Simulation summary

formula	space group	case	functional	remark	result
triclinic P3 Ru1	P-1	-	r2SCAN+rVV10//rev-vdW-DF2	not checked against measurements	heat of formation at 298 K from solid ruthenium and black phosphorus, with harmonic phonons -0.611 eV/atom
amorphous Si3N4 with 4.3 NH2 and 4.3 NH per nm²	-	bis(2,4-dimethylpentadienyl)ruthenium adsorbed, 1.16 nm² cell, gas at 10 Pa	transition-state theory on ωB97M-V//r2SCAN+rVV10	not checked against measurements; one patch of a glass that a learned potential made; the slab has a lower form	log10 θ_eq of the intact molecule at 250 °C, neglecting reactions -4.8